Simulation summary

Within rev-vdW-DF2, Mn2Sb2Te5 in P-3m1 (+1.5% shear strain between [1-100] and [0001]) is found to have a calculated band gap of 0.00 eV. Within HSE06@PBE, Bi₂S₃Sb₂Te₃ in Cm, no. 8 is found to have a calculated band gap of 0.95 eV. In₂STe₂ in R3̄m, no. 166 was studied in PBEsol+D3(BJ), where its calculated band gap equals 0.00 eV. Within PBE, Sb2AlP2As in I-4m2 is found to have a calculated band gap of 0.00 eV. Hg₂STe in P4/mmm, no. 123 (on the lattice of Eu2STe) was studied in HSE06, where its calculated band gap equals 0.00 eV. C₅Si₄Sn in P3m1, no. 156 (+1.5% biaxial strain in the (0001) plane) was studied in HSE06@PBE, where its calculated band gap equals 1.86 eV. As measured, HfO2 (phase not stated) has a band gap of 5.8 eV (approximate value). rutile HfO₂ was studied in PBEsol+U, where its calculated band gap equals 3.81 eV. L12 Ir₃Zr in Pm3̄m, no. 221 (+1% biaxial strain in the (001) plane) was studied in PBE, where its calculated band gap equals 0.00 eV. Within HSE06+D3(BJ), BaCaO₆Ti₂ in P4/mmm, no. 123 (+0.5% biaxial strain in the (001) plane) is found to have a calculated band gap of 3.31 eV. PbSi4C5 in R3m (-3.6% biaxial strain in the (0001) plane) was studied in LDA, where its calculated band gap equals 0.00 eV. Within HSE06@PBE, GeSi5C5Sn in R3 is found to have a calculated band gap of 2.40 eV. InMnNi₂ in Fm3̄m, no. 225 was studied in AM05, where its calculated band gap equals 0.00 eV. As measured, SZn (phase not stated) has a band gap of 3.68 eV (300 K). Within PBEsol, SZn in P6₃mc, no. 186 is found to have a calculated band gap of 2.10 eV. S₂Se₄Ti₃ in P3̄m1, no. 164 was studied in HSE06, where its calculated band gap equals 0.00 eV. In the lab, Cl6Cs2Sn (Fm-3m) shows a band gap of 3.9 eV (vacancy-ordered double perovskite). vacancy-ordered double perovskite Cl₆Cs₂Sn in Fm3̄m, no. 225 was studied in HSE06@PBE, where its calculated band gap equals 3.97 eV. Within HSE06@PBE, Mg₃O₄Zn in P3̄m1, no. 164 (P-3m1 order with 25% unlike pairs) is found to have a calculated band gap of 3.88 eV. Measurements on unstrained PdTe2 (C6, P-3m1) find a band gap of 0 eV (a metal, no gap). 1T-PdTe₂ (-1% uniaxial strain along [1-100]) was studied in r2SCAN, where its calculated band gap equals 0.00 eV. Cl₆CuInRb₂ in Fm3̄m, no. 225 was studied in vdW-DF-C09, where its calculated band gap equals 0.00 eV. When LiF (Fm-3m) is measured, the band gap is 13.6 eV (direct, at zone centre). Within PBEsol, LiF in Fm-3m is found to have a calculated band gap of 9.05 eV. Se₁₀Ta₃V in Cm, no. 8 was studied in rSCAN, where its calculated band gap equals 0.00 eV. Within PBE, Cu₂PbSnTe₄ in I4̄, no. 82 (+2.4% biaxial strain in the (100) plane) is found to have a calculated band gap of 0.00 eV. Within LDA, MnO₆SnTi₂ in R3, no. 146 (+2% biaxial strain in the (0001) plane, other dimensions held) is found to have a calculated band gap of 1.30 eV. Within PBE0@PBE, Li₇NaO₄ in R3̄m, no. 166 is found to have a calculated band gap of 4.38 eV. Within PBE, AuCl₃CsCu in Ama2, no. 40 is found to have a calculated band gap of 1.12 eV.